Calculated properties

* LaY2O4 in No. 63, +1.5% biaxial strain parallel to (001): r²SCAN-L (remark: doubtful: the average over energy may be far from the value at the Fermi level itself, and can even change the other way) density of states N(E) averaged over approximately E_F ± 0.4 eV 0.263 states/eV per atom
* Mg4La2NdPd4 in No. 71: SOGGA density of states N(E) averaged over approximately E_F ± 0.4 eV 1.094 states/eV per atom, spin polarization near E_F 48.84 %, maximum spin magnetic moment on a single atom 3.186 μ_B
* Ba2CoAgN2 in No. 47: r2SCAN density of states N(E) averaged over approximately E_F ± 0.4 eV 0.476 states/eV per atom, maximum spin magnetic moment on a single atom 1.558 μ_B
* Sn3As2Se6 in No. 162, with the lattice vectors of Sn3Sb2Se6: PBEsol density of states N(E) averaged over approximately E_F ± 0.4 eV 0.191 states/eV per atom
* SnMo3Se6Te2 in P3m1, at 4.5 GPa: mBEEF density of states N(E) averaged over approximately E_F ± 0.4 eV 0.556 states/eV per atom
* AlCrRh4Ga2 in P4/mmm, at 9 GPa: PBEsol density of states N(E) averaged over approximately E_F ± 0.4 eV 0.537 states/eV per atom, maximum spin magnetic moment on a single atom 2.640 μ_B
* PtIn2 in I4/mcm, on the lattice of RhIn2: LDA density of states N(E) averaged over approximately E_F ± 0.4 eV 0.447 states/eV per atom
* TaW3Co8 in No. 115: r2SCAN density of states N(E) averaged over approximately E_F ± 0.4 eV 1.040 states/eV per atom, spin polarization near E_F -22.56 %, maximum spin magnetic moment on a single atom 1.856 μ_B
* Mo4Au3O12 in No. 204, -2% biaxial strain parallel to (001): SOGGA density of states N(E) averaged over approximately E_F ± 0.4 eV 0.303 states/eV per atom
* V6ON5 in No. 139, with the lattice vectors of Nb6ON5: r2SCAN density of states N(E) averaged over approximately E_F ± 0.4 eV 0.661 states/eV per atom, spin polarization near E_F 10.60 %, maximum spin magnetic moment on a single atom 1.277 μ_B
* VSn2PtS8 in No. 10, uniaxial strain ∥ [100]: -2.4%: vdW-DF-cx density of states N(E) averaged over approximately E_F ± 0.4 eV 0.306 states/eV per atom, spin polarization near E_F 57.80 %, maximum spin magnetic moment on a single atom 1.178 μ_B
* CuAu-type RhMn, with the lattice vectors of PtMn: WC density of states N(E) averaged over approximately E_F ± 0.4 eV 1.345 states/eV per atom, maximum spin magnetic moment on a single atom 3.018 μ_B [experiment: unstrained RhMn (tetragonal CuAu (L1_0) type, P4/mmm): ordered moment 2.3 μB (for Mn, 77 K, neutron diffraction)]
* La3Cr2N6 in I4/mmm, no spin: r²SCAN+rVV10 density of states N(E) averaged over approximately E_F ± 0.4 eV 0.662 states/eV per atom
* Ta8AlP3 in No. 89: PBEsol density of states N(E) averaged over approximately E_F ± 0.4 eV 0.617 states/eV per atom
* LiMnIrO6 in No. 149: r2SCAN (remark: doubtful) density of states N(E) averaged over approximately E_F ± 0.4 eV 0.370 states/eV per atom, maximum spin magnetic moment on a single atom 2.639 μ_B
* Ti3TaC3 in No. 63, +0.8% biaxial strain parallel to (010): HSE06 density of states N(E) averaged over approximately E_F ± 0.4 eV 0.285 states/eV per atom, strain-induced change in total energy 2.397 meV atom⁻¹, mean in-plane stress σ_∥ (positive = tensile) 4.024 GPa
* ordered Mo2Si0.5Ge0.5 in No. 26: LDA density of states N(E) averaged over approximately E_F ± 0.4 eV 0.818 states/eV per atom
* K3NiO2 in P42/mnm, -1% biaxial strain in the (110) plane: r2SCAN (remark: doubtful: the average over energy may be far from the value at the Fermi level itself, and can even change the other way) density of states N(E) averaged over approximately E_F ± 0.4 eV 0.467 states/eV per atom
* Ti3SnSe3Te5 in No. 156, with the lattice vectors of Ti3VSe3Te5: r²SCAN+rVV10 density of states N(E) averaged over approximately E_F ± 0.4 eV 0.499 states/eV per atom
* ordered Ba0.5Ca1.5Rh3Cu in No. 160: HSE06 density of states N(E) averaged over approximately E_F ± 0.4 eV 0.616 states/eV per atom
* Fe2Pd6Au in No. 69, spin-unpolarized: r²SCAN-L density of states N(E) averaged over approximately E_F ± 0.4 eV 1.771 states/eV per atom
* HfZr2NbO8 in No. 139: PBEsol density of states N(E) averaged over approximately E_F ± 0.4 eV 0.388 states/eV per atom
* UTl3 in Pm-3m: r2SCAN density of states N(E) averaged over approximately E_F ± 0.4 eV 0.623 states/eV per atom, maximum spin magnetic moment on a single atom 2.707 μ_B [experiment: ordered moment 1.6 μB (AuCu3 type, for U, neutron diffraction or Mössbauer)]
* Ge2Sb2Se5 in No. 164, P-3m1-ordered, unlike-pair fraction 14%: revTPSS density of states N(E) averaged over approximately E_F ± 0.4 eV 0.191 states/eV per atom